Calculated properties

Task: estimate the r²SCAN+rVV10 result for a Zr atom (in C9H17N2Zr; bonded to 2 N and 5 C, and to O of the surface) of the adsorbed product of the step O-H* + ZrCp(NMe2)3 → O-Zr(C5H5)(NMe2)2* + HNMe2 on (101) face of alpha-cristobalite SiO2 carrying 4.9 hydroxyls per square nanometre as single silanols (areal coverage of 0.61 per square nanometer) (remark: the product may have lower forms).
Answer: shortest bond length Zr-N 2.02 Å, longest bond length Zr-N 2.13 Å, shortest bond length Zr-C 2.51 Å, longest bond length Zr-C 2.55 Å, bond length Zr-O (to the surface) 2.00 Å and height above the adsorbate-free surface's top heavy atom 1.8 Å

Q: What does r²SCAN+rVV10 give for a Zr atom (in C6H18N3Zr; bonded to 3 N, and to 3 O of the surface) of the adsorbed product of the step O-H* + Zr(NMe2)4 → O-Zr(NMe2)3* + HNMe2 on hydroxylated (0001) surface of α-Al2O3 with a bridging OH density of 15.3 nm⁻² (areal coverage of 0.73 per square nanometer) (remark: the product may have lower forms)?
A: The shortest bond length Zr-N is 2.09 Å, the longest bond length Zr-N is 2.16 Å, the shortest bond length Zr-O (to the surface) is 2.07 Å, the longest bond length Zr-O (to the surface) is 2.44 Å and the height above the adsorbate-free surface's top heavy atom is 1.8 Å.

Q: What does r²SCAN+rVV10 give for a Zr atom (bonded to 4 N) of gaseous tetrakis(ethylmethylamido)zirconium (Zr(NEtMe)4) (molecule in vacuo)?
A: The shortest bond length Zr-N is 2.05 Å and the longest bond length Zr-N is 2.07 Å.

Q: What does r²SCAN+rVV10 give for a Zr atom (bonded to 3 N and 5 C) of intact adsorbed ZrCp(NMe2)3 on clean RuAl(110) slab (areal coverage of 1.00 per square nanometer)?
A: The shortest bond length Zr-N is 2.17 Å, the longest bond length Zr-N is 2.22 Å, the shortest bond length Zr-C is 2.59 Å, the longest bond length Zr-C is 2.69 Å and the height above the adsorbate-free surface's top heavy atom is 2.8 Å.

Task: estimate the r²SCAN+rVV10 result for a Zr atom (bonded to 3 N and 5 C, and to N of the surface) of intact adsorbed ZrCp(NMe2)3 on amorphous Si3N4 slab terminated by NH2 (4.3 nm⁻²) and NH (4.3 nm⁻²) (areal coverage of 0.86 per square nanometer) (remark: one small patch, and a learned potential made the glass; the surface is metastable, as it has a lower form; partly dissociated, with a bond stretched by over 18%; a bond of the surface opens).
Answer: shortest bond length Zr-N 2.08 Å, longest bond length Zr-N 2.53 Å, shortest bond length Zr-C 2.51 Å, longest bond length Zr-C 2.54 Å, bond length Zr-N (to the surface) 2.39 Å and height above the adsorbate-free surface's top heavy atom 1.6 Å

Q: What does r²SCAN+rVV10 give for a Zr atom (in C6H18N3Zr; bonded to 3 N, and to 2 O of the surface) of the adsorbed product of the step O-H* + Zr(NMe2)4 → O-Zr(NMe2)3* + HNMe2 on hydroxylated m-ZrO2(-111) at a bridging OH coverage of 4.5 nm⁻² (areal coverage of 0.75 per square nanometer) (remark: the product may have lower forms)?
A: The shortest bond length Zr-N is 2.09 Å, the longest bond length Zr-N is 2.21 Å, the shortest bond length Zr-O (to the surface) is 1.91 Å, the longest bond length Zr-O (to the surface) is 2.20 Å and the height above the adsorbate-free surface's top heavy atom is 1.2 Å.